compound, space group, system, functional, remark, result
trigonal WSSe, P-3m1, "(0001) biaxial strain, ε∥ = +2.4%, ε⊥ = 0", GFN1-xTB (tight binding), -, strain energy 13.71 meV/atom; average in-plane stress (tensile positive) 4.865 GPa
monoclinic InGa3Al2As6, C2, applied [001]–[010] shear of +1.8%, PET-OMat-S+D3(BJ) (machine-learned potential), -, strain energy 1.159 meV/atom; shearing stress 0.863 GPa
HfTi2VO8, Cm, -3% biaxial strain in the (001) plane, DFT (PBE), doubtful, strain energy 22.22 meV/atom
monoclinic YIn2Al2N5, Cm, "ε_[010] = -2%, uniaxial", CHGNet 0.3.0+D3(BJ) (machine-learned potential), -, strain energy 1.713 meV/atom; uniaxial stress σ (positive in tension) -2.149 GPa
hexagonal ordered GaTe0.5Se0.5, P-6m2, "+2% strain along [11-20], no Poisson relaxation", PET-OMAD-S+D3(BJ) (machine-learned potential), -, strain energy 2.532 meV/atom; uniaxial stress σ (positive in tension) 1.561 GPa
BaPd2SbBi, Pmm2, "+2.4% biaxial strain in the (001) plane, other dimensions held", SevenNet-0 (machine-learned potential), -, strain energy 13.24 meV/atom; average in-plane stress (tensile positive) 3.286 GPa
tetragonal RuCoAl2, I4/mmm, "ε_[100] = +1%, uniaxial", MACE-MPA-0 (machine-learned potential), -, strain energy 1.169 meV/atom; uniaxial stress σ (positive in tension) 2.962 GPa
orthorhombic ordered Hf0.25Zr0.25Ti0.5Se2, Pmm2, biaxially strained by -1% in the (001) plane, CHGNet 0.3.0 (machine-learned potential), -, strain energy 2.529 meV/atom; average in-plane stress (tensile positive) -1.486 GPa